Calculations on Hf2TiSi2 (P4/mbm) with DFT (r2SCAN) yield a plasma energy ħω_p of 2.16 eV, a Fermi-surface rms average of vF of 3.01 ×10⁵ m/s, a resistivity–mean free path product (ρλ) of 33.9 ×10⁻¹⁶ Ω m², an ωp,min of 1.87 eV, a plasma frequency along the direction where it is highest of 2.30 eV and a resistivity–mean free path product along the best axis of 30.6 ×10⁻¹⁶ Ω m². With DFT (r2SCAN), we obtain for GdPt2AlSi (P4/nmm) a plasma energy ħω_p of 4.11 eV, a Fermi-surface rms average of vF of 4.64 ×10⁵ m/s, a resistivity–mean free path product (ρλ) of 14.6 ×10⁻¹⁶ Ω m², an ωp,min of 3.25 eV, a plasma frequency along the direction where it is highest of 4.48 eV and a resistivity–mean free path product along the best axis of 12.3 ×10⁻¹⁶ Ω m². Calculations on La8SiSe4S3 (R-3m) with r2SCAN+rVV10 yield a plasma energy ħω_p of 3.32 eV, a Fermi-surface rms average of vF of 5.16 ×10⁵ m/s, a resistivity–mean free path product (ρλ) of 24.4 ×10⁻¹⁶ Ω m², an ωp,min of 2.78 eV, a plasma frequency along the direction where it is highest of 3.57 eV and a resistivity–mean free path product along the best axis of 21.4 ×10⁻¹⁶ Ω m². Calculations on PaSc3Tc3 (R3m) with DFT (r2SCAN) yield a plasma energy ħω_p of 3.40 eV, a Fermi-surface rms average of vF of 3.05 ×10⁵ m/s, a resistivity–mean free path product (ρλ) of 14.4 ×10⁻¹⁶ Ω m², an ωp,min of 3.26 eV, a plasma frequency along the direction where it is highest of 3.47 eV and a resistivity–mean free path product along the best axis of 13.8 ×10⁻¹⁶ Ω m². Calculations on YbZn2 (Imma) with DFT (r2SCAN) yield a plasma energy ħω_p of 3.93 eV, a Fermi-surface rms average of vF of 3.71 ×10⁵ m/s, a resistivity–mean free path product (ρλ) of 12.6 ×10⁻¹⁶ Ω m², an ωp,min of 3.43 eV, a plasma frequency along the direction where it is highest of 4.49 eV and a resistivity–mean free path product along the best axis of 10.1 ×10⁻¹⁶ Ω m². With DFT (r2SCAN), we obtain for Hf8NiIr3 (C222) a plasma energy ħω_p of 2.47 eV, a Fermi-surface rms average of vF of 2.16 ×10⁵ m/s, a resistivity–mean free path product (ρλ) of 20.1 ×10⁻¹⁶ Ω m², an ωp,min of 2.44 eV, a plasma frequency along the direction where it is highest of 2.53 eV and a resistivity–mean free path product along the best axis of 18.4 ×10⁻¹⁶ Ω m². With r2SCAN+rVV10, we obtain for Ni2PdSe6 (C2/m) a plasma energy ħω_p of 3.92 eV, a Fermi-surface rms average of vF of 5.14 ×10⁵ m/s, a resistivity–mean free path product (ρλ) of 17.6 ×10⁻¹⁶ Ω m², an ωp,min of 3.66 eV, a plasma frequency along the direction where it is highest of 4.13 eV and a resistivity–mean free path product along the best axis of 16.5 ×10⁻¹⁶ Ω m². With DFT (r2SCAN), we obtain for Ca4Pd2Pt (R-3m) a plasma energy ħω_p of 3.22 eV, a Fermi-surface rms average of vF of 4.48 ×10⁵ m/s, a resistivity–mean free path product (ρλ) of 21.8 ×10⁻¹⁶ Ω m², an ωp,min of 3.20 eV, a plasma frequency along the direction where it is highest of 3.27 eV and a resistivity–mean free path product along the best axis of 21.2 ×10⁻¹⁶ Ω m². Calculations on Hf5Al3C (P63/mcm) with DFT (r2SCAN) yield a plasma energy ħω_p of 3.22 eV, a Fermi-surface rms average of vF of 3.33 ×10⁵ m/s, a resistivity–mean free path product (ρλ) of 16.9 ×10⁻¹⁶ Ω m², an ωp,min of 2.29 eV, a plasma frequency along the direction where it is highest of 4.55 eV and a resistivity–mean free path product along the best axis of 8.93 ×10⁻¹⁶ Ω m². With DFT (r2SCAN), we obtain for Y5In2Si2 (Cmce) a plasma energy ħω_p of 2.37 eV, a Fermi-surface rms average of vF of 2.66 ×10⁵ m/s, a resistivity–mean free path product (ρλ) of 25.7 ×10⁻¹⁶ Ω m², an ωp,min of 1.58 eV, a plasma frequency along the direction where it is highest of 2.86 eV and a resistivity–mean free path product along the best axis of 19.6 ×10⁻¹⁶ Ω m². With DFT (r2SCAN), we obtain for Sr3Cu2In9 (Immm) a plasma energy ħω_p of 4.15 eV, a Fermi-surface rms average of vF of 7.07 ×10⁵ m/s, a resistivity–mean free path product (ρλ) of 21.0 ×10⁻¹⁶ Ω m², an ωp,min of 3.66 eV, a plasma frequency along the direction where it is highest of 4.50 eV and a resistivity–mean free path product along the best axis of 18.0 ×10⁻¹⁶ Ω m². With DFT (r2SCAN), we obtain for Ta5Au (Cmmm) a plasma energy ħω_p of 4.79 eV, a Fermi-surface rms average of vF of 4.23 ×10⁵ m/s, a resistivity–mean free path product (ρλ) of 9.58 ×10⁻¹⁶ Ω m², an ωp,min of 4.30 eV, a plasma frequency along the direction where it is highest of 5.30 eV and a resistivity–mean free path product along the best axis of 7.98 ×10⁻¹⁶ Ω m².